Simulation summary

tetragonal Cd<sub>2</sub>GeSiN<sub>4</sub> (space group I-42m) (under biaxial strain of -1.5% in the (001) plane) was studied in r2SCAN meta-GGA, where its electron effective mass equals 0.18 m_e.
Within r2SCAN-L, Li2LaYS4 (space group I-4m2) (remark: doubtful) is found to have an electron effective mass of 0.80 m_e.
SiO2 (space group I41/amd) was studied in DFT-LDA, where its electron effective mass equals 0.43 m_e. In the lab, SiO2 (amorphous) shows an electron mass of 0.5 m_e (film, tunnelling effective mass, thermally grown thin oxide, Fowler-Nordheim tunnelling).
Within HSE06 hybrid DFT, YAB (YAl<sub>3</sub>B<sub>4</sub>O<sub>12</sub>) (at a pressure of 16 GPa) is found to have an electron effective mass of 1.76 m_e.
YTaN2O (space group P3221) was studied in DFT (PBEsol) (remark: doubtful), where its electron effective mass equals 0.50 m_e.
monoclinic Li<sub>4</sub>Sr<sub>4</sub>As<sub>3</sub>P (space group Pm) was studied in BEEF-vdW, where its electron effective mass equals 0.48 m_e.
rhombohedral Pb<sub>4</sub>ZnSeTe<sub>4</sub> (space group R3m) was studied in r2SCAN meta-GGA, where its electron effective mass equals 0.65 m_e.
Within HSE06+D3, monoclinic zirconium trisulfide (space group P2<sub>1</sub>/m) (uniaxial strain ∥ [001]: -1.5%) is found to have an electron effective mass of 0.73 m_e.
rhombohedral Cd<sub>4</sub>ZnS<sub>4</sub>Se (space group R3m) was studied in DFT (PBEsol), where its electron effective mass equals 0.11 m_e.
rhombohedral Al<sub>6</sub>N<sub>5</sub>P (space group R3) was studied in DFT (PBEsol), where its electron effective mass equals 0.27 m_e.
Within WC, SrCaZr2O6 (space group P4/mmm) is found to have an electron effective mass of 0.50 m_e.
Within DFT (PBEsol), perovskite rubidium calcium hydride is found to have an electron effective mass of 0.48 m_e.